{"formula": "rubidium yttrium bismuth sulfide Rb₃YBi₂S₆", "sg": "C2/m", "xc": "r2SCAN+rVV10", "EFG V_zz (Y) [×10²¹ V/m²]": 2.34, "EFG asymmetry (Y)": 0.09, "EFG V_zz (Bi) [×10²¹ V/m²]": -0.87, "EFG asymmetry (Bi)": 0.10, "modulus of the bismuth nuclear quadrupole coupling e²Qq/h [MHz]": 8.88, "highest pure quadrupole resonance frequency of bismuth [MHz]": 1.48}
{"formula": "Pt₃BaGeP", "sg": "Cmcm", "xc": "r²SCAN", "EFG V_zz (Ba) [×10²¹ V/m²]": 5.07, "EFG asymmetry (Ba)": 0.47, "modulus of the barium nuclear quadrupole coupling e²Qq/h [MHz]": 28.9, "highest pure quadrupole resonance frequency of barium [MHz]": 15.0, "EFG V_zz (Ge) [×10²¹ V/m²]": 8.83, "EFG asymmetry (Ge)": 0.49}